Simulation summary

| Compound | Symmetry | System | Method | Strain-induced change in total energy [meV/atom] | Mean in-plane stress (negative in compression) [GPa] |
|---|---|---|---|---|---|
| ZnS | P3m1 | -2% biaxial strain in the (11-20) plane | r2SCAN+rVV10 | 6.985 | -2.889 |
| CuBS2 | I-42d | +3% biaxial strain in the (110) plane, other dimensions held | r²SCAN | 21.97 | 7.786 |
| Sc4PSe3 | Pm-3m | +1% isotropic strain within the (111) plane | LDA | 1.830 | 1.545 |
| cubic BAs | F-43m | +2% biaxial strain in the (110) plane, other dimensions held | r²SCAN | 12.31 | 6.974 |